HfW2N3 in P-3m1
functional: GGA-PBE
volume: 10.7 Å³ per atom

Zn5S3Se2 in R3m, +3% biaxial strain in the (10-10) plane
functional: MACE-MPA-0 (machine-learned potential)
volume: 22.4 Å³ per atom